{"formula": "γ-MnS", "case": "at 1.5 GPa", "xc": "HSE", "remark": "not the ground state", "net magnetic moment μ [μB/atom]": 2.5}
{"formula": "MoZrVS6", "sg": "P3m1, trigonal", "xc": "rev-vdW-DF2", "calculated density [g/cc]": 4.236, "mean nearest-neighbour distance [angstrom]": 2.452, "lattice parameter along the a axis [angstrom]": 3.381, "unit-cell edge length c [angstrom]": 17.04, "⟨d_NN⟩ (Mo site, 6-fold coordination) [angstrom]": 2.451}
{"formula": "Zn5CdSiO8", "sg": "Immm", "xc": "GGA-PBEsol", "median ħω of optical transitions [eV]": 7.762}
{"formula": "Pt4Fe4Ga", "sg": "I4/mmm, tetragonal", "xc": "r²SCAN", "transverse wave speed c_T in a polycrystalline solid [km/s]": 2.045, "elastic Debye temperature θ_D [K]": 285.5}